With PBEsol on HSE06 geometries, we obtain for Al on Si's site next to O on C's site in 4H-SiC (P63mc) (4H polytype, charge 0, spin 1/2, on the hexagonal site of C and the quasi-cubic site of Si, about C1 symmetry, nucleus: Si with 4 C at 1.87 to 1.89 Å, 2.9 Å from the atom with the most spin, the 2nd highest in isotropic coupling's size of 3 such) a net spin on the atom (in its Voronoi cell) of 0.029 electrons.
Calculations on the Al_Hf-Y_Hf associate in m-hafnium dioxide (charge -1, spin 1/2, about C1 symmetry, nucleus: Hf with 7 O at 2.03 to 2.28 Å, 3.71 Å from the atom with the most spin) with DD-PBE0 on HSE06 geometries (remark: this charge is never the stable one) yield a net spin on the atom (in its Voronoi cell) of 0.000 electrons.